First-principles data

SnSSe, sheet, +1.5% uniaxial strain in its plane, at right angles to a shortest lattice vector / DFT-PBE / total energy per atom referenced to zero strain: 1.534 meV/atom / uniaxial stress (tension positive): 0.871 N/m
TiMnSi2 (P21), +1% uniaxial strain along [001] / DFT-PBEsol / cell length a: 4.625 Å / b lattice parameter: 4.752 Å / c-axis length: 4.707 Å / mass per unit volume: 5.110 g/cc / average nearest-neighbor distance: 2.366 Å / minimum first-shell distance around Mn: 2.263 Å